Simulation summary

Calculations on Nb8Fe (Fmmm) with r2SCAN+rVV10 yield a net spin moment of 0.0 μB/atom.